* Zr6Al2BC (Fm-3m), superlattice with 1/1 periodicity: r2SCAN volume 19.0 Å³/atom
* Eu4Bi2O (I4/mmm): PBEsol volume 27.7 Å³/atom